Simulation summary

## the fourth transition state in the aqueous cleavage of the Ge-N bond of GeF3-NH2 (a cluster model of the oxidised surface of a nitride of Ge) by OH⁻, 3 further explicit waters, etchant at 1 mol/L, associative path; at this point: Ge-N breaks
ωB97M-V/SMD//B3LYP-D4 results
Ge-N Wiberg bond order (bond to the leaving group): 0.09
intrinsic atomic orbital charge on the central Ge: 1.82 e
intrinsic atomic orbital charge on the leaving N: -0.85 e